DFT results

[MACE-MPA-0 (machine-learned potential)] antiperovskite Co3ZnN: softest optical mode frequency at q = 0 (negative if unstable) = 104.6 cm⁻¹
[LDA] In4Al2P3Sb3 (No. 8) (remark: doubtful: the gap is so narrow that the bands may be inverted): harmonic mean of the directional hole effective masses = 0.084 m0
[PBE] ReRh (P4/mmm), -1% uniaxial strain along [110]: volume per atom = 14.3 Å³/atom
[PET-OMat-S (machine-learned potential)] Rb3ZnCl5 (No. 140): GH = 6.51 GPa, polycrystalline Young's modulus (Hill) = 16.63 GPa, stiffness matrix element C11 = 17.31 GPa, stiffness matrix element C12 = 7.97 GPa, stiffness matrix element C13 = 10.40 GPa, stiffness matrix element C33 = 21.02 GPa
[LDA] MgCdPb2O4 (No. 99): computed bandgap = 1.00 eV
[MACE-MPA-0 (machine-learned potential)] NaLaRu2O6 (No. 44): GH = 40.71 GPa, polycrystalline Young's modulus (Hill) = 112.9 GPa, Poisson's ratio from the Hill-averaged bulk and shear moduli = 0.386, longitudinal wave speed cL in a polycrystal = 5.887 km/s, polycrystalline transverse sound velocity = 2.533 km/s, θD from the mean sound velocity = 371.8 K
[PBE] MnCoPtNi (No. 25): magnetization M = 1.53 μB/atom
[MACE-MPA-0 (machine-learned potential)] Cs5Cl3Br2 (No. 65), +2% uniaxial strain along [010]: strain energy = 0.601 meV atom⁻¹, uniaxial stress σ (positive in tension) = 0.242 GPa